Computed values

Calculations on (111) cleavage through a layer of substitutional Cd on Al sites in Al in #225 (3.63 Cd per nm² or 1 per 4 primitive cells of the plane, neutral cell, cut between atomic planes 2.30 Å apart) with r²SCAN (remark: this method missed its lab check) yield a segregation energy per Cd atom from the bulk to the relaxed fracture surface (negative for an embrittler) of -0.68 eV and a change in relaxed work of separation ΔW$_{sep}$/W$_{sep}$,0 relative to the pure crystal of -20.9 %.